Calculated properties

- interstitial carbon near the interface between amorphous Al₂O₃ and the underlying amorphous InGaZn₄O₇, 3.5 Å into the amorphous InGaZn4O7 from interface 2, bonded to 3 O at charge +4, bonded to 1 In + 2 O at charge +2: HISS (remark: one site in one model; shallow levels aren't counted; includes a wider rearrangement of the stack) thermodynamically stable charge state with EF at the valence band maximum of amorphous InGaZn₄O₇ 4 e, stable charge state with the Fermi level at the conduction band minimum of a-InGaZn₄O₇ 2 e